Calculated properties

We ran r²SCAN on NaLiMgS2 (space group I-4m2) and found that its orientationally averaged effective hole mass (harmonic average) is 0.992 m_0.